According to GAM, Sr4O2TeSe (#38) has a cell volume per atom of 28.5 Å³ per atom.